Simulation summary

crystal; system; method; result
first transition state in the aqueous cleavage of the Si-O bond of Si(CH3)2-O in the ring Si(CH3)2O(SiH2O)2 (a cluster model of a low-k organosilicate) by HF2⁻; "3 further explicit waters, etchant at 1 mol/L, associative path; at this point: Si-F forms"; ωB97M-V/SMD//B3LYP-D4; "Si–O(leaving group) Wiberg bond index 0.56; central Si atomic charge (IAO) 1.68 e; leaving-oxygen IAO charge -0.98 e; WBI(Si–F, forming) 0.14"
second transition state in the aqueous cleavage of the Si-O bond of Si(OH)2F-OH by OH⁻; "3 further explicit waters, etchant at 1 mol/L, associative path; at this point: Si-O breaks and 2 H transfers"; ωB97M-V/SMD//B3LYP-D4; "Si–O(leaving group) Wiberg bond index 0.28; central Si atomic charge (IAO) 1.93 e; leaving-oxygen IAO charge -0.79 e"
the first transition state in the aqueous cleavage of the Si-O bond of Si(CH2SiH3)(OH)2-OSiH3 (a cluster model of a low-k film or a silane's monolayer) by HF2⁻; "3 further explicit waters, etchant at 1 mol/L, associative path; at this point: Si-F forms"; ωB97M-V/SMD//B3LYP-D4; "Si–O(leaving group) Wiberg bond index 0.60; central Si atomic charge (IAO) 1.79 e; leaving-oxygen IAO charge -1.04 e; WBI(Si–F, forming) 0.26"
second intermediate in the aqueous cleavage of the Si-O bond of Si(OH)2F-OH by HF with HCl; "3 further explicit waters, etchant at 1 mol/L, its parts already together, associative path; at this point: adduct"; ωB97M-V/SMD//B3LYP-D4; "Si–O(leaving group) Wiberg bond index 0.42; central Si atomic charge (IAO) 1.99 e; leaving-oxygen IAO charge -0.71 e"
second transition state in the aqueous cleavage of the Si-O bond of Si(OH)3-OSi(CH3)3 (a cluster model of a silylated oxide or low-k film) by HF; "3 further explicit waters, etchant at 1 mol/L, associative path; at this point: H transfer"; ωB97M-V/SMD//B3LYP-D4; "Si–O(leaving group) Wiberg bond index 0.48; central Si atomic charge (IAO) 1.91 e; leaving-oxygen IAO charge -0.90 e"
third transition state in the aqueous cleavage of the Si-O bond of SiF3-OSn(OH)3 (a cluster model of a silicate of Sn) by water; "3 further explicit waters, in pure water, associative path; at this point: 2 H transfers"; ωB97M-V/SMD//B3LYP-D4; "Si–O(leaving group) Wiberg bond index 0.67; central Si atomic charge (IAO) 2.00 e; leaving-oxygen IAO charge -0.95 e"
the second transition state in the aqueous cleavage of the Si-O bond of Si(CH3)(OH)2-OSiH3 (a cluster model of a low-k organosilicate) by HF; "no further explicit waters, etchant at 1 mol/L, associative path; at this point: Si-O breaks and H transfer"; ωB97M-V/SMD//B3LYP-D4; "Si–O(leaving group) Wiberg bond index 0.32; central Si atomic charge (IAO) 1.86 e; leaving-oxygen IAO charge -0.99 e"
first transition state in the aqueous cleavage of the Si-O bond of Si(OSiH3)(CH3)2-OSiH3 (a cluster model of a low-k organosilicate) by HF with H3PO4; "3 further explicit waters, etchant at 1 mol/L, its parts already together, associative path; at this point: Si-F forms and H transfer"; ωB97M-V/SMD//B3LYP-D4; "Si–O(leaving group) Wiberg bond index 0.56; central Si atomic charge (IAO) 1.66 e; leaving-oxygen IAO charge -0.99 e; WBI(Si–F, forming) 0.22"
the second transition state in the aqueous cleavage of the Si-O bond of Si(OSiH3)(CH3)2-OSiH3 (a cluster model of a low-k organosilicate) by F⁻; "3 further explicit waters, etchant at 1 mol/L, associative path; at this point: Si-O breaks"; ωB97M-V/SMD//B3LYP-D4; "Si–O(leaving group) Wiberg bond index 0.18; central Si atomic charge (IAO) 1.72 e; leaving-oxygen IAO charge -1.02 e"
second reaction intermediate of aqueous-phase cleavage of SiF3-OSi(OH)3, a SiO2 cluster model, at the Si-O bond by H2O2 with its O-O bond preserved; "3 further explicit waters, etchant at 1 mol/L, associative path; at this point: adduct"; ωB97M-V/SMD//B3LYP-D4; "Si–O(leaving group) Wiberg bond index 0.58; central Si atomic charge (IAO) 1.94 e; leaving-oxygen IAO charge -1.03 e"
third first-order saddle point for F⁻-induced rupture of the Si-O bond in a Si(OH)F2-OSiH3 cluster representing SiO2, in aqueous solution; "4 further explicit waters, etchant at 1 mol/L, associative path; at this point: 2 H transfers"; ωB97M-V/SMD//B3LYP-D4; "Si–O(leaving group) Wiberg bond index 0.50; central Si atomic charge (IAO) 1.92 e; leaving-oxygen IAO charge -1.00 e"
third transition state in the aqueous cleavage of the Si-O bond of Si(OSiH3)(OH)2-OH (a cluster model of SiO2) by F⁻ with NH4⁺; "3 further explicit waters, etchant at 1 mol/L, its parts already together, associative path; at this point: Si-O breaks and H transfer"; ωB97M-V/SMD//B3LYP-D4; "Si–O(leaving group) Wiberg bond index 0.25; central Si atomic charge (IAO) 1.93 e; leaving-oxygen IAO charge -0.74 e"
intermediate in the aqueous cleavage of the Si-O bond of Si(OH)3-OSi(CH3)3 (a cluster model of a silylated oxide or low-k film) by acid hydrolysis with H3O⁺; "3 further explicit waters, etchant at 1 mol/L, associative path; at this point: adduct"; ωB97M-V/SMD//B3LYP-D4; "Si–O(leaving group) Wiberg bond index 0.44; central Si atomic charge (IAO) 1.89 e; leaving-oxygen IAO charge -0.82 e"
INT3 species formed when aqueous HF2⁻ cleaves the Si-O bond of the SiO2 cluster model Si(OSiH3)F2-OSiH3; "2 further explicit waters, etchant at 1 mol/L, associative path; at this point: adduct"; ωB97M-V/SMD//B3LYP-D4; "Si–O(leaving group) Wiberg bond index 0.36; central Si atomic charge (IAO) 1.97 e; leaving-oxygen IAO charge -0.84 e"
the second transition state in the aqueous cleavage of the Si-O bond of Si(OSiH3)2(O⁻)-OSiH3 (a cluster model of SiO2 in an alkali) by HF with H3O⁺; "3 further explicit waters, etchant at 1 mol/L, its parts already together, associative path; at this point: H transfer"; ωB97M-V/SMD//B3LYP-D4; "Si–O(leaving group) Wiberg bond index 0.43; central Si atomic charge (IAO) 1.90 e; leaving-oxygen IAO charge -0.90 e"
the third transition state in the aqueous cleavage of the Si-O bond of SiF3-OSn(OH)3 (a cluster model of a silicate of Sn) by F⁻; "3 further explicit waters, etchant at 1 mol/L, associative path; at this point: Si-O forms"; ωB97M-V/SMD//B3LYP-D4; "Si–O(leaving group) Wiberg bond index 0.61; central Si atomic charge (IAO) 2.05 e; leaving-oxygen IAO charge -0.84 e; WBI(Si–O, forming) 0.06"